Simulation summary

HLE17 run on Nb3TeSe8 (space group C2/m) finished: DOS within ~0.4 eV of E_F = 0.583 states/eV per atom